Computed values

| Compound | Space group | Case | Functional | Remark | Result |
|---|---|---|---|---|---|
| β-Si3N4 | P63/m | Al on Si's site next to a vacancy of N, in its lowest form at each charge | HSE06 | the supercell may bias an open shell's anisotropy; not checked against measurements | change in formation energy at a hydrostatic volume change of -1.5% (charge -1, Fermi level at the valence band top) 37 meV; change in formation energy at a hydrostatic volume change of +1.5% (charge -1, Fermi level at the valence band top) -51 meV; change in formation energy at -2% biaxial strain in the (001) plane (charge -1, Fermi level at the valence band top) -11 meV; change in formation energy at +2% biaxial strain in the (001) plane (charge -1, Fermi level at the valence band top) -140 meV; change in formation energy at -1% strain under uniaxial stress along [100] in the most favourable orientation (charge -1, Fermi level at the valence band top) -55 meV; change in formation energy at +1% strain under uniaxial stress along [100] in the most favourable orientation (charge -1, Fermi level at the valence band top) -116 meV |
| amorphous In-Ga-Zn oxide (In:Ga:Zn = 5:1:6) | - | O atom (bonded to 1 In, 1 Ga and 2 Zn; 2.82 Å from the defect) at interstitial H (charge -1; as H on metal; nearest metals Zn at 1.7 Å, In at 2.0 Å, In at 2.6 Å, Zn at 3.0 Å and Ga at 3.1 Å) | LAK on r2SCAN geometries | such values missed their lab check; a learned potential made the glass; usually not the lowest form at this charge | quadrupole coupling C_Q of ¹⁷O -2.86 MHz |
| a Ru vacancy in a stack of amorphous HfO2 between Ru(0001) electrodes | - | in the electrode's outer plane at interface 1, at a site bonded to 1 Hf + 9 Ru, 10.5×10¹³ per cm² | r²SCAN | one site in one model; only its sign was checked against measurements | shift of the electron barrier (positive if the effective work function rises) -0.10 eV |
| Si(100)-(2×1), with one H on each dimer atom, after replacing 1.7 H per nm² by I | - | 1.18 nm² cell | r2SCAN+rVV10 | - | mean Bader charge before the modification (surface Si bonded to 1 I of the added atoms) 0.68 e; mean Bader charge after the modification (surface Si bonded to 1 I of the added atoms) 0.35 e; mean length of the intact back bonds to Si before the modification (surface Si bonded to 1 I of the added atoms) 2.373 Å; mean length of the intact back bonds to Si after the modification (surface Si bonded to 1 I of the added atoms) 2.372 Å |
| Co(CH₂CHCH)(CO)₃ adsorbed on the Si-precovered (14.1 nm⁻²), Co/Si-terminated (100) surface of CoSi | - | slab cell with a surface area of 1.56 nm² | rev-vdW-DF2 | this method missed its lab check on clean surfaces; the surface itself rearranges; an adsorbed state may be short-lived | formation energy (against Co(s), CH4(g), H2O(g) and H2(g)) 7.89 eV; change in adsorption energy from the clean surface (positive if weaker) 0.92 eV |
| IrAl(001)/PbTiO₃(001)/IrAl(001) capacitor (P4mm film, Ir-terminated electrodes) under short-circuit boundary conditions | - | 16 cation planes thick, ending in TiO2 below and PbO above, CsCl-type IrAl strained to fit the film, abrupt single-domain model, polarized toward the top interface | spin-polarized r2SCAN+rVV10 on geometries relaxed without spin | the same calculation in HSE06 missed its lab check; the electrode is strained by up to 8.3% | electron barrier (interface that the polarization points away from) 0.79 eV; electron barrier (interface that the polarization points toward) 0.75 eV; hole barrier (interface that the polarization points away from) 1.25 eV; hole barrier (interface that the polarization points toward) 1.29 eV |
| bare Pt(111) versus amorphous SiO2 with 4.1 OH per nm² | - | initial uptake of tricarbonyl(trimethylenemethane)ruthenium after the inhibitor aniline (100 Pa; a layer with a one-molecule gap in each cell wherever it stays), precursor at 10 Pa | transition-state theory on r2SCAN+rVV10 (no better than guessing on published processes) | this method missed its lab check on sticking probabilities; first steps on ideal surfaces, not a film's selectivity; one patch of a glass that a learned potential made; the reference surface relaxed to a lower form; the slab has a lower form; this approach missed its lab check on selectivity | log10 of the uptake rate on Pt(111) over that on SiO2 (150 °C) 7.6 |
| OH-terminated α-Al₂O₃(0001) with 15.3 bridging OH nm⁻² | - | band of the Al-O stretch of OH bonded to two Al and Hf (mixed with the motion of the slab's own bonds; Hf-O stretch of OH bonded to Hf; one mode per cell) at the reacting site after the step O-HfCl3* + H2O → O-HfCl2(OH)* + HCl (earlier: HfCl4 binds at O-H and loses Cl as HCl), 1.4 nm² per periodic cell | PBEsol | the product may have lower forms | mean length of the stretching bonds 1.863 Å |
| non-crystalline Al₃O₃N | - | one H2O molecule, site of lowest insertion energy in one supercell, nearest atom of the unperturbed glass 1.88 Å from its center, tightest contact H–O 1.77 Å, thermal motion neglected | r2SCAN+rVV10 | a learned potential made the glass; bonds of the glass change; for the intact gas, which may also react with the glass | harmonic wavenumber of the guest with the glass held still (7th highest mode) 470 cm-1; harmonic wavenumber of the guest with the glass held still (8th highest mode) 300 cm-1; harmonic wavenumber of the guest with the glass held still (9th highest mode) 250 cm-1 |
| alpha-quartz SiO₂ | P3₂21, trigonal | nearest-neighbor Hᵢ–V_Si pair, charge -2, spin 1/2, about C1 symmetry, nucleus: Si with 4 O at 1.58 to 1.64 Å, 3.71 Å from the atom with the most spin | HSE06 | the isotropic part lacks core polarization | principal ²⁹Si hyperfine value (smallest in size) -11.8 MHz; principal ²⁹Si hyperfine value (middle in size) -12.2 MHz; principal ²⁹Si hyperfine value (largest in size) -16.8 MHz |
| bare W(110) | - | C atom (in C5H15N2Si; bonded to 3 H and N; one of 4 alike) of reacted SiMe2(NMe2)2 (split into C5H15N2Si (on W) and CH3 (on W)), coverage 0.88 per nm² | RPBE ΔSCF on r2SCAN+rVV10 geometries | not checked against measurements; other products may be lower; the hole is probably overscreened in this small cell; a charge-transfer final state, so the main line may lie higher | core-level C 1s binding-energy shift (relative to C bonded to 3 H and N in gaseous SiMe2(NMe2)2, after adding the adsorbate-free surface's work function) -0.13 eV |
| AlN | - | point defect Alᵢ, charge -1, atom: Al with 1 N at 1.80 Å and 5 Al at 2.18 to 2.59 Å, part of the defect | r2SCAN ΔSCF | such values missed their lab check, which had only other elements | core-level Al 2p binding-energy shift (relative to the perfect crystal) -3.06 eV; initial-state part of the Al 2p shift (relative to the perfect crystal) -2.27 eV; final-state (screening) part of the Al 2p shift (relative to the perfect crystal) -0.79 eV |
| elementary step cyclo[CH(CH₂CH₃)CH₂CH₂CH₂CH₂]* → cyclo[C(CH₂CH₃)CH₂CH₂CH₂CH₂]* + H* on the Mo(110) surface | - | - | harmonic transition-state theory on r2SCAN+rVV10//rev-vdW-DF2 | the same calculation in rev-vdW-DF2 missed its lab check on barriers | log10 of the forward rate constant in s⁻¹ (200 °C) 5.4; log10 of the forward rate constant in s⁻¹ (300 °C) 6.5; log10 of the forward rate constant in s⁻¹ (400 °C) 7.3; log10 of the backward rate constant in s⁻¹ (300 °C, per site at unit coverages) 2.9; log10 of the reaction probability per collision from the gas (300 °C) -2.3 |
| CH₂N₅⁻ binding to [Cu(CH₂N₅)(H₂O)₅]⁺ in water to give [Cu(CH₂N₅)₂(H₂O)₃] with release of 2 H₂O | - | ligand, in any protonation state: 5-aminotetrazolate | r2SCAN-D4/SMD//B3LYP-D4 with no outer waters | the same calculation in ωB97M-V/SMD missed its lab check; the method's mean absolute error on like measurements is 8.8 log units | log10 of the binding constant at 25 °C 8.3 |
| a free-standing (111) film of 5 cation layers cut from polar orthorhombic (Pca21) HfO2 | - | polar axis c, in-plane lattice relaxed, with areas as cut, bare | r2SCAN+rVV10 | not checked against measurements | energy of the crystal that it was cut from relative to the bulk monoclinic (P21/c) phase 44.8 meV per cation; vacuum level at the polarization's positive face minus that at its negative face -2.40 eV |
| the fcc Rh(111) / about 15 Å of melt-quenched TiN / fcc Rh(111) junction | - | the lowest in energy of 3 small samples, listed from the bottom up, close-packed rows parallel, the two leads aligned | PBEsol + Landauer transport | the same calculation in r2SCAN missed its lab check on sharp joins of pure metals; a learned potential made the glass; the film is partly ordered | specific resistance 6.01 fΩ m²; mean electron reflection probability 93.0 %; Landauer conductance per area 0.1546 ×10¹⁵ S/m² |
| SiMe2(NMe2)2 adsorbed on bare Ta(110) | - | not dissociated, surface concentration 0.81E14 cm-2 | r2SCAN+rVV10 | at best metastable, as a reacted form is lower in r2SCAN+rVV10 | net Bader charge on the adsorbate -0.19 e; work function change on adsorption -1.85 eV |
| a free-standing (-111) film of 5 cation layers cut from monoclinic (P21/c) ZrO2 | - | with 6 H2O taken up on each face per 44 Å² cell | one-shot HSE06 on r2SCAN+rVV10 orbitals and geometries | the same calculation in r2SCAN+rVV10 missed its lab check | surface energy (mean of both faces, relative to the crystal and free H2O at 0 K) -0.64 J/m²; energy change from the bare film (per H2O taken up, negative if favorable) -0.779 eV |
| amorphous Ga-Zn oxide (Ga:Zn = 1:5) | - | Zn atom (neighbours O at 1.91, 1.94, 1.96 and 2.04 Å; nearest metal Zn at 3.13 Å; 2.82 Å from the defect) at an O vacancy holding two H (charge +1; as two H on metals; the missing O was bonded to 2 Ga and 1 Zn; nearest metals Ga at 1.7 Å, Zn at 1.8 Å, Ga at 2.9 Å, Zn at 3.5 Å and Zn at 3.5 Å) | r²SCAN | a learned potential made the glass; the isotropic part lacks core polarization; this form is never the stable one in HSE06 | isotropic ⁶⁷Zn hyperfine coupling -5.6 MHz; principal ⁶⁷Zn hyperfine value (smallest in size) -5.4 MHz; principal ⁶⁷Zn hyperfine value (middle in size) -5.6 MHz; principal ⁶⁷Zn hyperfine value (largest in size) -5.7 MHz |
| Si0.5Ge0.5(100), with OH on each dimer's Si and H on its Ge, on alternate sides of the row | - | reaction O-H* + MoO2Cl2 → O-MoO2Cl* + HCl (first ligand exchange), in-plane supercell area 1.22 nm² | transition-state theory on RPBE//r2SCAN+rVV10 | r2SCAN+rVV10 missed its lab check on barriers; one random arrangement of the alloy | log10 of the rate of crossing the barrier in s⁻¹ (from the gas at 1 Torr, per free site, 100 °C) -9.7; log10 of the rate of crossing the barrier in s⁻¹ (from the gas at 1 Torr, per free site, 200 °C) -7.6; log10 of the rate of crossing the barrier in s⁻¹ (from the gas at 1 Torr, per free site, 300 °C) -6.2; log10 of the rate of crossing the barrier in s⁻¹ (from the gas at 1 Torr, per free site, 400 °C) -5.2 |
| ZnInGaO₄ | R3m, rhombohedral | point defect Pb_Zn | HSE06 | a charge may not be stable | emission width at 300 K (hole capture at charge +1) 0.65 eV |
| clean Mo(110) vs. amorphous SiO₂ with 4.1 OH/nm² | - | initial uptake of tetrakis(dimethylamido)molybdenum after the inhibitor (dimethylamino)trimethylsilane (100 Pa; a full layer wherever it stays), gas-phase precursor at a pressure of 10 Pa | transition-state theory on optB88-vdW//r2SCAN+rVV10 (no better than guessing on published processes) | r2SCAN+rVV10 missed its lab check on sticking probabilities; first steps on ideal surfaces, not a film's selectivity; one patch of a glass that a learned potential made; the slab has a lower form; this approach missed its lab check on selectivity; uptake on Mo(110) may be too high; uptake on SiO2 is rough | log10 of the uptake rate on Mo(110) over that on SiO2 (150 °C) 15.1; log10 of the uptake rate on Mo(110) over that on SiO2 (250 °C) 12.1 |
| clean (001) surface of C54-type TiSi₂ | - | HfCl4 adsorbed, in-plane cell area 1.57 nm² | r2SCAN+rVV10 | the slab has a lower form | change in the cell's dipole moment on adsorption (positive if its positive end points outward) -0.63 e Å; change in work function on adsorption 0.70 eV; zero-point correction to the adsorption energy 0.04 eV; harmonic entropy of adsorption (250 °C, 1 bar) -194 J/(mol K) |
| Heusler ScPd₂In | Fm3̄m, cubic | at the r2SCAN equilibrium geometry | r2SCAN with spin–orbit coupling + Boltzmann transport with a constant mean free path | the same calculation in r2SCAN missed its lab check; the lattice has imaginary phonons at 295 K in one or more functionals | apparent carrier density from the size of the mean Hall coefficient at 295 K 6.35 ×10²² cm⁻³; Hall mobility at 295 K per nm of mean free path 0.983 cm²/(V s) |
| isolated system of one neutral iridium atom and one neutral mercury atom | - | most stable electronic state found, E = 0 for the dissociated atoms | scalar-relativistic MP2 | not checked against measurements; lacks spin-orbit coupling, which matters here | interaction energy (2.4 Å apart) -0.344 eV; interaction energy (2.6 Å apart) -0.615 eV |
| 2H-MoTe2 | P63/mmc | B on Te's site, with the pure elements as reservoirs | HSE06 | not checked against measurements | formation energy with Fermi level in mid gap 2.37 eV; most stable charge with Fermi level in mid gap -1 e; formation energy with Fermi level at valence band top (charge 0) 2.62 eV; formation energy with Fermi level at valence band top (charge -1) 2.98 eV |
| cubic BAs | - | point defect F_As, off-site F, q = -1, total spin moment 1 μB | HSE06 | - | on-site force constant of F (softest direction) 3.3 eV/Å²; on-site force constant of F (intermediate direction) 3.4 eV/Å²; on-site force constant of F (stiffest direction) 31.7 eV/Å² |
| transition state of the gas-phase oxidative addition Ru(dmbd)(CO)2 + SiH2Cl2 → Ru(SiH2Cl)(dmbd)Cl(CO)2 | - | singlet path; dmbd: 2,3-dimethylbutadiene | ωB97X-D3(BJ) | - | magnitude of the imaginary frequency 189 cm-1; total Hirshfeld charge on the first reactant's atoms 0.09 e |
| hcp Zr | - | - | RPBE + Boltzmann transport with electron-phonon scattering | the same calculation in r2SCAN missed its lab check on Hall coefficients for a constant mean free path | ordinary weak-field Hall coefficient at 295 K (negative if electron-like) (field along a) -1.71 ×10⁻¹⁰ m³/C; ordinary weak-field Hall coefficient at 295 K (negative if electron-like) (field along c) 3.48 ×10⁻¹⁰ m³/C; ordinary weak-field Hall coefficient at 295 K (negative if electron-like) (averaged over directions) 0.018 ×10⁻¹⁰ m³/C |
| reaction IrCp(CO)2* + H* → Ir(CO)2* + CpH* on Si-terminated IrSi(011) (axes b < a < c) | - | - | r2SCAN+rVV10//rev-vdW-DF2 | the same calculation in rev-vdW-DF2 missed its lab check; the saddle is only one stage's, and another may be higher; DFT didn't follow the whole path; an earlier saddle may be higher | activation barrier from the separately adsorbed reactants 1.50 eV |
| clean Ru(0001) | - | ordered monolayer of the sulfonic acid C8H18O3S (R-SO3H → RSO3* + ½ H2, R = octyl), coverage 3.17 molecules nm⁻², 1 per surface cell | r2SCAN+rVV10 on rev-vdW-DF2 geometries | this kind of calculation missed its lab check; such changes were mostly too negative | change in work function on coating -2.50 eV |
| SiC | P6₃mc, hexagonal | hafnium occupying the silicon site at a triple Shockley fault with (5,3) stacking on the (0001) plane, 4H polytype, Zhdanov notation read towards the Si face, charge state 0 | HSE06 on r2SCAN geometries (VASP) | not checked against measurements | segregation energy (on the site nearest the fault plane, negative if bound, from the bulk's cubic site) 0.194 eV; segregation energy (on the lowest site near the fault, negative if bound, from the bulk's cubic site) 0.013 eV |